Calculations on a sheet of ε-InSe (P-6m2) (2 layers) with vdW-DF2 yield a directionally averaged hole effective mass (harmonic mean) of 2.197 m0.
With PBE, we obtain for Cs1 O2 Rb1 (Imm2) a directionally averaged hole effective mass (harmonic mean) of 1.826 m0.
With vdW-DF-C09, we obtain for a sheet of MoO3-II (P21/m) (3 layers) a directionally averaged hole effective mass (harmonic mean) of 1.155 m0.
With LDA, we obtain for a free-standing 2D crystal of 3R-MoS2 (R3m) (1 layer) a directionally averaged hole effective mass (harmonic mean) of 0.574 m0.